* rhombohedral BiScS$_{3}$ (R3c): r2SCAN+rVV10 density 4.91 g/cm^3, cohesive energy per atom 4.47 eV/atom
* YbSi3 (I4/mmm): r2SCAN density 6.28 g/cm^3, formation energy ΔE$_{cp}$ relative to the most competing phases 111 meV per atom, cohesive energy per atom 4.31 eV/atom, N(E$_{F}$) 0.56 per eV per atom